Calculated properties

With rev-vdW-DF2, we obtain for the reaction HCOOH* → COOH* + H* on Ru(0001) a C-H distance in the transition state (breaking bond) of 1.35 Å, a magnitude of the transition state's imaginary frequency (rigid slab) of 259 cm-1, a net Bader charge on the adsorbate in the transition state of -0.52 e and a zero-point correction to the forward barrier of -0.13 eV.